Computed values

compound & case & theory & remark & result \\
\hline
F-43m InSb containing 2.3×10²⁰ cm⁻³ of Se_Sb defects (1.56% of Sb sites) & periodic impurity array (q = 0), undoped r2SCAN+rVV10 latt. params., w/o SOC & TASK on r2SCAN geometries & the same calculation in HSE06 missed its lab check & calculated energy gap change of the dopant-free host with an equal number of excess electrons in a homogeneous neutralizing background -0.005 eV \\
F-43m ZnSe containing 6.9×10²⁰ cm⁻³ of Na_Zn defects (3.12% of Zn sites) & neutral dopants on a regular lattice, r2SCAN cell of the dopant-free crystal, SOC off & TASK on r2SCAN geometries & the same calculation in HSE06 missed its lab check & calculated band-gap change ΔEg for jellium hole doping of the pure host to the same carrier concentration 0.019 eV; increase in the optical gap ΔEg,opt (undoped host, equal hole density in jellium) 0.291 eV; m*_opt (undoped host + jellium, same hole concentration) 0.697 m_e; unscreened plasma energy of the undoped host at the same hole concentration with a jellium background 1.17 eV \\
Si₃Ge in the P-4m2 structure with 1.04% substitution of Si by As (3.8×10²⁰ cm⁻³) & ordered alloy host, neutral dopants in a periodic supercell, site with 2 Si and 2 Ge neighbors, lattice fixed at undoped r2SCAN values, C2v site, without spin-orbit coupling & HSE06 on r2SCAN geometries & this method missed its lab check; another form is close in energy, and other methods may prefer it & calculated energy gap change of the dopant-free host with an equal number of excess electrons in a homogeneous neutralizing background -0.017 eV \\
F-43m GaSb with [C_Sb] = 1.1×10²¹ cm⁻³ (6.25% of Sb sites) & periodic impurity array (q = 0), undoped r2SCAN+rVV10 latt. params., w/o SOC & r2SCAN & the same calculation in HSE06 missed its lab check & calculated band-gap change ΔEg for jellium hole doping of the pure host to the same carrier concentration 0.001 eV; increase in the optical gap ΔEg,opt (undoped host, equal hole density in jellium) 0.710 eV; m*_opt (undoped host + jellium, same hole concentration) 0.350 m_e; unscreened plasma energy of the undoped host at the same hole concentration with a jellium background 2.08 eV \\
AlSb (F-43m) with Mg on 6.25% of the Al sites (1.1×10²¹ cm⁻³) & periodic array of neutral dopants, at the undoped r2SCAN+rVV10 lattice, no spin-orbit coupling & HSE06 on r2SCAN geometries & this method missed its lab check & calculated band-gap change ΔEg for jellium hole doping of the pure host to the same carrier concentration 0.010 eV; m*_opt (undoped host + jellium, same hole concentration) 0.437 m_e; unscreened plasma energy of the undoped host at the same hole concentration with a jellium background 1.84 eV \\
CdTe (F-43m) with In on 1.56% of the Cd sites (2.3×10²⁰ cm⁻³) & periodic array of neutral dopants, at the undoped r2SCAN+rVV10 lattice, no spin-orbit coupling & r2SCAN & the same calculation in HSE06 missed its lab check & calculated energy gap change of the dopant-free host with an equal number of excess electrons in a homogeneous neutralizing background -0.005 eV; blue shift of the absorption edge of the undoped host at the same electron concentration in jellium 0.846 eV; optical mass m_opt with the donors replaced by host atoms and jellium at the same free-electron count 0.275 m_e; unscreened plasma frequency of the undoped host with the same number of electrons in a jellium background 1.06 eV \\
F-43m SiGe containing 7.3×10²⁰ cm⁻³ of Mg_Si defects (3.12% of Si sites) & ordered alloy, periodically repeated neutral dopants, lattice constants fixed at the undoped r2SCAN values, no SOC & TASK on r2SCAN geometries & the same calculation in HSE06 missed its lab check & calculated band-gap change ΔEg for jellium hole doping of the pure host to the same carrier concentration 0.035 eV; m*_opt (undoped host + jellium, same hole concentration) 0.323 m_e; unscreened plasma energy of the undoped host at the same hole concentration with a jellium background 2.50 eV \\
In-doped Si (Fd-3m, 3.9×10²⁰ cm⁻³, 0.781 at.% substitutional In) & neutral dopants on a regular lattice, r2SCAN cell of the dopant-free crystal, SOC off & r2SCAN & the same calculation in HSE06 missed its lab check & calculated band-gap change ΔEg for jellium hole doping of the pure host to the same carrier concentration 0.008 eV; m*_opt (undoped host + jellium, same hole concentration) 0.344 m_e; unscreened plasma energy of the undoped host at the same hole concentration with a jellium background 1.25 eV \\
2H-WS2 (P63/mmc) with I on 6.25% of the S sites (2.3×10²¹ cm⁻³) & bulk layered crystal, periodic array of neutral dopants, at the undoped r2SCAN+rVV10 lattice, no spin-orbit coupling & TASK on r2SCAN+rVV10 geometries & the same calculation in HSE06 missed its lab check & calculated energy gap change of the dopant-free host with an equal number of excess electrons in a homogeneous neutralizing background -0.017 eV \\
F-43m InSb containing 4.5×10²⁰ cm⁻³ of Sn_In defects (3.12% of In sites) & periodic impurity array (q = 0), undoped r2SCAN+rVV10 latt. params., w/o SOC & r2SCAN & the same calculation in HSE06 missed its lab check & calculated energy gap change of the dopant-free host with an equal number of excess electrons in a homogeneous neutralizing background -0.002 eV \\
Zr-doped InGaZnO₄ (R3m, 4% of In sites, 4.9×10²⁰ cm⁻³) & host crystal with unmixed Ga and Zn layers at its undoped r2SCAN lattice constants, regularly spaced neutral dopants, without spin-orbit effects & TASK on r2SCAN geometries & the same calculation in HSE06 missed its lab check & calculated energy gap change of the dopant-free host with an equal number of excess electrons in a homogeneous neutralizing background -0.011 eV; blue shift of the absorption edge of the undoped host at the same electron concentration in jellium 0.714 eV; optical mass m_opt with the donors replaced by host atoms and jellium at the same free-electron count 0.367 m_e; unscreened plasma frequency of the undoped host with the same number of electrons in a jellium background 1.36 eV \\
F-43m ZnSe containing 6.9×10²⁰ cm⁻³ of Al_Zn defects (3.12% of Zn sites) & neutral dopants on a regular lattice, r2SCAN cell of the dopant-free crystal, SOC off & r2SCAN & the same calculation in HSE06 missed its lab check & calculated energy gap change of the dopant-free host with an equal number of excess electrons in a homogeneous neutralizing background -0.016 eV \\
Mo-substituted ZnO (P63mc, Zn-site dopant fraction 6.25%, dopant concentration 2.6×10²¹ cm⁻³) & q = 0 dopants in a periodic supercell, undoped-host r2SCAN lattice parameters, site symmetry Cs, scalar-relativistic & HSE06 on r2SCAN geometries & this method missed its lab check; another form is close in energy, and other methods may prefer it & calculated energy gap change of the dopant-free host with an equal number of excess electrons in a homogeneous neutralizing background -0.273 eV; blue shift of the absorption edge of the undoped host at the same electron concentration in jellium 1.819 eV; optical mass m_opt with the donors replaced by host atoms and jellium at the same free-electron count 0.531 m_e; unscreened plasma frequency of the undoped host with the same number of electrons in a jellium background 2.62 eV \\
heavily Br-doped In₂O₃ (Ia-3) with 1.04% substitution on the O sublattice (4.8×10²⁰ cm⁻³) & neutral dopants on a regular lattice, r2SCAN cell of the dopant-free crystal, SOC off & TASK on r2SCAN geometries & the same calculation in HSE06 missed its lab check & calculated energy gap change of the dopant-free host with an equal number of excess electrons in a homogeneous neutralizing background -0.025 eV; blue shift of the absorption edge of the undoped host at the same electron concentration in jellium 0.746 eV; optical mass m_opt with the donors replaced by host atoms and jellium at the same free-electron count 0.344 m_e; unscreened plasma frequency of the undoped host with the same number of electrons in a jellium background 1.38 eV \\
cubic BN (F-43m) with S/(S+N) = 6.25% (5.3×10²¹ cm⁻³) & neutral dopants on a regular lattice, r2SCAN cell of the dopant-free crystal, SOC off & HSE06 on r2SCAN geometries & this method missed its lab check & calculated energy gap change of the dopant-free host with an equal number of excess electrons in a homogeneous neutralizing background -0.188 eV; optical mass m_opt with the donors replaced by host atoms and jellium at the same free-electron count 0.452 m_e; unscreened plasma frequency of the undoped host with the same number of electrons in a jellium background 4.03 eV \\
Be-doped Si (Fd-3m, 7.7×10²⁰ cm⁻³, 1.56 at.% substitutional Be) & neutral dopants on a regular lattice, r2SCAN cell of the dopant-free crystal, SOC off & r2SCAN & the same calculation in HSE06 missed its lab check & calculated band-gap change ΔEg for jellium hole doping of the pure host to the same carrier concentration 0.032 eV; m*_opt (undoped host + jellium, same hole concentration) 0.395 m_e; unscreened plasma energy of the undoped host at the same hole concentration with a jellium background 2.32 eV \\